1. monoclinic strontium tin oxide (SrSn3O4) (#8): vdW-DF-cx calculated energy band gap 0.9 eV